Computed values

Crystal, Symmetry, measured, Functional, Remark, Formation energy [eV/atom]
C22H12Se4, P-1, -, r2SCAN+rVV10+SOC, -, 0.09
AuAlSe2, I-42d, -, PBEsol, -, -0.43
orthorhombic In5Pd8Ni, Amm2, -, r²SCAN, -, -0.45
monoclinic NiPdFeV, P2/m, -, SevenNet-0 (machine-learned potential), -, -0.08
monoclinic NbLaCa2O6, C2/m, -, PBEsol, -, -3.12
InGaAlTe3, Cm, -, r2SCAN+D3(BJ), -, -0.43
tetragonal Cu2Ag2Co, I4/mmm, -, r²SCAN, -, 0.15
LiIn2GaI4, P2/m, -, PBEsol, -, -0.71
orthorhombic Ag4Hg, Immm, -, optB86b-vdW, doubtful: it includes the strain energy of another functional's geometry, 0.02
Li2RaSiSe4, I-42m, -, PBEsol, -, -1.20
hexagonal CuCaPH, P63mc, -, PBEsol, -, -0.55
tetragonal RhPrSi, P4/nmm, -, PBEsol, -, -0.95
chalcopyrite AgGaS2, I-42d, "formation enthalpy = -302.8 kJ/mol, or -0.7846 eV/atom (298 K, EMF)", PET-OMAD-S (machine-learned potential), -, -0.52
orthorhombic SnCdAg2S2Se2, Aem2, -, PET-MAD-S 1.6 (machine-learned potential), -, -0.36
cubic SnIrFeMg, F-43m, -, LDA, -, -0.12
In2Ga2GeO8, C2/m, -, revTPSS, doubtful: it includes the strain energy of another functional's geometry, -1.71
Pd2PtCd2O8, C2/m, -, MACE-MPA-0 (machine-learned potential), -, -0.78
WIr2Ga, P4/mmm, -, r²SCAN, -, -0.40
monoclinic Fe2RhRuP4, Pm, -, LDA, doubtful: it includes the strain energy of another functional's geometry, -0.72
tetragonal Zn2SnMg2Te5, I-4m2, -, r²SCAN, -, -0.60
tetragonal Ga2ZnCuIr4, P4/mmm, -, r²SCAN, -, -0.30
tetragonal BiCa4Se2Cl, I4/mmm, -, MACE-MPA-0 (machine-learned potential), -, -1.71
HRhS2, Pmn21, -, rev-vdW-DF2, -, -0.42
orthorhombic Ni5Pt6Pd, Immm, -, PET-OMat-S (machine-learned potential), -, -0.08
ZnSnSeTe, P3m1, -, rVV10, -, -0.33
orthorhombic Sc2PSbO8, Cmmm, -, SevenNet-0 (machine-learned potential), -, -2.40
hexagonal Cu2NCl, P-6m2, -, rev-vdW-DF2, -, 0.42
hexagonal Mg6Ba5, P-6m2, -, PET-OMat-S (machine-learned potential), -, -0.04
monoclinic CoZr3Si3, C2/m, -, N12, doubtful: it includes the strain energy of another functional's geometry, -1.18
tetragonal Ga4Ca5Ge, P4/mmm, -, r2SCAN+rVV10, -, -0.50
monoclinic GaPdMg, P21/c, -, r2SCAN+SOC, doubtful: it includes the strain energy of another functional's geometry, -0.52
Li2GeSe3, Cm, -, vdW-DF3-opt2, -, -0.67